DFT results

When the (111) surface of L12 Pt3Mn in No. 221 (11.3 Å thick) is calculated with RPBE, the average DOS within approximately ±0.2 eV of the Fermi level is 0.893 states/eV per atom, the DOS spin polarization near E_F is 6.88 % and the maximum spin magnetic moment on a single atom is 4.013 μB.
When the (001) surface of face-centered cubic technetium (3.9 Å thick) is calculated with DFT-LDA, the average DOS within approximately ±0.2 eV of the Fermi level is 1.288 states/eV per atom.
When the (11-20) surface of ZrNbCN in No. 156 (6.2 Å thick) is calculated with GGA-PBE, the average DOS within approximately ±0.2 eV of the Fermi level is 0.523 states/eV per atom.
We ran rev-vdW-DF2 on a (110) film of Ac (about 10 Å thick) and found that its average DOS within approximately ±0.2 eV of the Fermi level is 1.772 states/eV per atom.
We ran DFT-LDA on an atomically thin sheet of Hf2Te3S3 in No. 6 (2-layer) (remark: doubtful) and found that its average DOS within approximately ±0.2 eV of the Fermi level is 0.166 states/eV per atom.
When the (100) surface of Ti2CoNiSi2 in No. 31 (7.3 Å thick) is calculated with GGA-PBE, the average DOS within approximately ±0.2 eV of the Fermi level is 1.091 states/eV per atom.
We ran GGA-PBEsol on the (100) surface of WMo in No. 65 (6.3 Å thick) and found that its average DOS within approximately ±0.2 eV of the Fermi level is 1.243 states/eV per atom.
We ran DFT-LDA on RuCuAl4 in No. 97 and found that its average DOS within approximately ±0.2 eV of the Fermi level is 0.492 states/eV per atom.
We ran PBE+D3(BJ) on NbSn2S4Se2 in No. 8 and found that its average DOS within approximately ±0.2 eV of the Fermi level is 0.233 states/eV per atom.
We ran GGA-PBEsol on a (010) film of NiSi2P3 (about 11 Å thick (on the ordered crystal's own axes), with As for the outermost P) and found that its average DOS within approximately ±0.2 eV of the Fermi level is 0.431 states/eV per atom.
When the (110) surface of LiRh2As in No. 225 (4.1 Å thick) is calculated with r²SCAN, the average DOS within approximately ±0.2 eV of the Fermi level is 0.645 states/eV per atom.
We ran GGA-PBEsol on the (001) surface of C49-titanium disilicide (8.9 Å thick) and found that its average DOS within approximately ±0.2 eV of the Fermi level is 0.348 states/eV per atom.